We ran EAM (force field) on hexagonal TiAl in P$\bar{6}$m2, No. 187 (3 + 3 superlattice) and found that its cell volume per atom is 17.2 Å³/atom.
We ran HSE06@PBE on a two-dimensional (2D) nanosheet of Sb$_2$SeTe$_2$ (remark: doubtful) and found that its E$_{vac}$ − E$_{VBM}$ is 5.51 eV.
Experiment gives SnO2 (P42/mnm) a band gap of 3.5 eV (approximate). We ran r²SCAN on cassiterite (SnO$_2$) and found that its calculated bandgap is 1.70 eV.
Measurements on CrN (fcc, Fm-3m) find a density of 6.12 g/cm³. When hexagonal CrN in P6$_3$/mmc, No. 194 is calculated with LDA, the ρ is 7.160 g/cm^3, the average distance from each atom to its closest neighbor is 1.979 Å, the lattice constant a is 2.636 Å, the lattice parameter c is 10.17 Å and the mean Cr–neighbor distance (6 nearest neighbors) is 1.983 Å.
We ran MACE-MPA-0 (machine-learned potential) on rhombohedral CuTaO$_3$ in R$\bar{3}$c, No. 167 and found that its cell volume per atom is 11.4 Å³/atom.
We ran PBEsol on tetragonal Mg$_2$RbAgF$_6$ in P4/mmm, No. 123 (1 + 1 superlattice) and found that its conduction-band effective mass is 0.60 m₀.
We ran r²SCAN on hexagonal CsSnP in P6$_3$mc, No. 186 and found that its cell volume per atom is 33.9 Å³/atom.
When a two-dimensional (2D) nanosheet of BiSbSeTe$_2$ (two layers, parallel, Te over Te) is calculated with PBEsol+D3 (remark: doubtful), the E$_{vac}$ − E$_{VBM}$ is 4.81 eV.